Calculated properties

## AuCu2Zn [No. 119]
HSEsol results
DOS near EF (about ±0.2 eV): 0.231 states/eV per atom
mean Fermi velocity ⟨vF⟩: 14.06 10⁵ m/s

## HfIr5Al4(110) [No. 123], 8.4 Å thick
DFT-r2SCAN results
DOS near EF (about ±0.2 eV): 0.561 states/eV per atom

## CeRh2B2C(100) [No. 139], 5.7 Å thick
BEEF-vdW results
remark: doubtful: the average over energy may be far from the value at the Fermi level itself, and can even change the other way
DOS near EF (about ±0.2 eV): 1.982 states/eV per atom

## ScAuZnIn(110) [No. 216], 4.7 Å thick
DFT-HSE06 results
remark: doubtful
DOS near EF (about ±0.2 eV): 0.441 states/eV per atom

## IrRhZnAl(110) [No. 216], 6.3 Å thick
OFR2 results
remark: doubtful
DOS near EF (about ±0.2 eV): 0.568 states/eV per atom

## Ti3In2Se6(010) [No. 12], 10.6 Å thick
DFT-r2SCAN results
DOS near EF (about ±0.2 eV): 0.551 states/eV per atom

## PtNiCu3 [Imm2]
DFT (LDA) results
DOS near EF (about ±0.2 eV): 0.684 states/eV per atom

## LaCuNiGe2(100) [No. 129], 4.2 Å thick
vdW-DF2 results
DOS near EF (about ±0.2 eV): 0.586 states/eV per atom

## Sc4CP2(010) [No. 55], 10.3 Å thick
DFT-r2SCAN results
DOS near EF (about ±0.2 eV): 0.841 states/eV per atom

## HfPd2Cu(100) [No. 139], 7.9 Å thick
DFT-r2SCAN results
DOS near EF (about ±0.2 eV): 0.844 states/eV per atom

## RuAl8 [I4/mmm], (001) surface, 7.8 Å film
DFT-PBEsol results
remark: doubtful
DOS near EF (about ±0.2 eV): 0.365 states/eV per atom

## W2IrRh [I4/mmm], (100) surface, 7.7 Å film
HSEsol results
DOS near EF (about ±0.2 eV): 0.716 states/eV per atom

## Pb2RuBiO6, (001) slab, thickness ≈ 8 Å, indices referred to the ordered cell, Sn substituted for the outermost Pb
DFT-PBEsol results
DOS near EF (about ±0.2 eV): 0.345 states/eV per atom
spin polarisation in the vicinity of the Fermi level: 22.42 %
highest spin moment of any atom: 1.103 μ_B

## Au8Al [No. 12]
DFT-r2SCAN results
DOS near EF (about ±0.2 eV): 0.273 states/eV per atom

## NbO2(001) [No. 14], 7.6 Å thick
vdW-DF-cx results
DOS near EF (about ±0.2 eV): 0.406 states/eV per atom

## CsMoTeO6(11-20) [No. 149], 8.0 Å thick
DFT-PBEsol results
DOS near EF (about ±0.2 eV): 0.209 states/eV per atom

## TiVSn(001) [No. 139], 14.3 Å thick
DFT-PBEsol results
DOS near EF (about ±0.2 eV): 0.723 states/eV per atom

## LuCo2Ge2(100) [No. 139], 5.8 Å thick
DFT-r2SCAN results
DOS near EF (about ±0.2 eV): 0.751 states/eV per atom

## MgZrZn2, (110) slab, thickness ~9 Å, In replacing the outermost Mg atoms
DFT-PBEsol results
DOS near EF (about ±0.2 eV): 0.667 states/eV per atom

## Hf2Mn3Fe, (10-10) slab, thickness ≈ 12 Å, indices referred to the ordered cell, Co substituted for the outermost Mn
BLYP results
DOS near EF (about ±0.2 eV): 1.239 states/eV per atom
spin polarisation in the vicinity of the Fermi level: -5.30 %
highest spin moment of any atom: 1.653 μ_B

## CaIr2Sn2(110) [No. 129], 8.7 Å thick
DFT-PBEsol results
DOS near EF (about ±0.2 eV): 0.568 states/eV per atom

## Mo2VS3Se3 [No. 8], two-dimensional (2D) nanosheet, number of layers: 1
SCAN+rVV10 results
DOS near EF (about ±0.2 eV): 0.411 states/eV per atom

## CaCu2Si(10-10) [No. 194], 7.0 Å thick
r2SCAN+rVV10 results
remark: doubtful
DOS near EF (about ±0.2 eV): 0.239 states/eV per atom

## CoCuSnBi(11-20) [No. 156], 4.1 Å thick
DFT-r2SCAN results
remark: doubtful
DOS near EF (about ±0.2 eV): 0.544 states/eV per atom